{"compound": "LiAl3 intermetallic", "space_group": "I4/mmm, tetragonal", "method": "DFT (r2SCAN)", "near-Fermi-level density of states (DOS, window half-width ≈ 0.4 eV) [states/eV per atom]": 0.321}
{"compound": "Fe2NiB3", "space_group": "Cmcm", "method": "DFT-PBE", "remark": "doubtful: the average over energy may be far from the value at the Fermi level itself, and can even change the other way", "near-Fermi-level density of states (DOS, window half-width ≈ 0.4 eV) [states/eV per atom]": 0.549, "spin polarisation near the Fermi level [%]": -21.76}
{"compound": "TaPbS2", "space_group": "P63/mmc", "method": "DFT-PBEsol", "remark": "doubtful", "near-Fermi-level density of states (DOS, window half-width ≈ 0.4 eV) [states/eV per atom]": 0.309}
{"compound": "MnSSe", "space_group": "P2/m, monoclinic", "method": "DFT (LDA)", "near-Fermi-level density of states (DOS, window half-width ≈ 0.4 eV) [states/eV per atom]": 0.562, "spin polarisation near the Fermi level [%]": -21.55, "highest spin magnetic moment among all atomic sites [Bohr magnetons]": 2.608}
{"compound": "tin germanide SnGe", "space_group": "R-3m, rhombohedral", "method": "DFT (r2SCAN)", "near-Fermi-level density of states (DOS, window half-width ≈ 0.4 eV) [states/eV per atom]": 0.152}
{"compound": "iron nickel platinum boride Fe4NiPtB6", "space_group": "Amm2, orthorhombic", "system": "(1,1) superlattice", "method": "DFT-PBE", "remark": "doubtful: the average over energy may be far from the value at the Fermi level itself, and can even change the other way", "near-Fermi-level density of states (DOS, window half-width ≈ 0.4 eV) [states/eV per atom]": 0.549, "spin polarisation near the Fermi level [%]": -25.11}
{"compound": "hcp Pt", "method": "rev-vdW-DF2", "near-Fermi-level density of states (DOS, window half-width ≈ 0.4 eV) [states/eV per atom]": 1.544}
{"compound": "zirconium titanium germanide ZrTiGe2", "space_group": "Pmn2_1, orthorhombic", "method": "DFT (r2SCAN)", "near-Fermi-level density of states (DOS, window half-width ≈ 0.4 eV) [states/eV per atom]": 0.368}